Compound; Space group; System; Method; Result; lab value
ZnTe; P6_422, hexagonal; -2.4% isotropic strain within the (11-20) plane; HLE17; reciprocal of the direction-averaged inverse hole effective mass 0.186 m₀; unstrained ZnTe (F-43m): hole mass = 0.68 m_e
KBa2BiO5; Immm, orthorhombic; -1.5% isotropic strain within the (010) plane; r²SCAN; "strain energy 4.628 meV per atom; direction-averaged in-plane stress σip (positive for tension) -2.664 GPa"; -
ordered Hg0.4Cd0.6S0.2Se0.8; R3m, rhombohedral; -; Stillinger-Weber (force field); bulk elastic modulus 55 GPa; -
MoFe2Pt3; P4/mmm; -; MACE-MPA-0 (machine-learned potential); atomic volume 14.5 Å³ per atom; -
ordered W0.5Mo0.5O3; -; freestanding sheet; r²SCAN; calculated lowest direct bandgap 2.602 eV; -
Hg3Mg3SSe5; P3m1, trigonal; -; r²SCAN; "elastic constant C33 81.14 GPa; elastic constant C44 13.38 GPa; Poisson's ratio νH in the Hill approximation 0.363; polycrystalline P-wave velocity 3.587 km s⁻¹; speed of sound (shear waves, polycrystal) 1.665 km s⁻¹; Debye temperature derived from elastic moduli 185.3 K"; -
K5AgO2Se; P4/mmm; -2% uniaxial strain along [001]; r2SCAN+rVV10; me* 1.06 m₀; -
Hg2PbSiP4; I-4; -; r²SCAN; bulk elastic modulus 68 GPa; -
Mg2Ge3ZnO6; Pm, monoclinic; -; TPSSh; "calculated lowest direct bandgap 2.490 eV; median optical transition energy 7.031 eV"; -
TiWN2; P3m1; -0.8% uniaxial strain along [1-100]; PBEsol; ⟨ε⊥⟩ 0.271 %; -
Al3GaN3P; P1, triclinic; -; PET-MAD-S 1.6 (machine-learned potential); atomic volume 12.6 Å³ per atom; -
Hf6IrGa2; P-62m; at 8 GPa; r²SCAN; mean density of states in a window of roughly ±0.2 eV centred on EF 0.868 states/eV per atom; -